Computed values

ZrRe2Pd9 (P4/mmm) was studied in PBEsol, where its average volume per atom equals 14.9 Å³ per atom.
Within SOGGA, FeNiTe (P-3m1) (remark: doubtful: it includes the strain energy of another functional's geometry) is found to have an E_f of -0.11 eV atom⁻¹.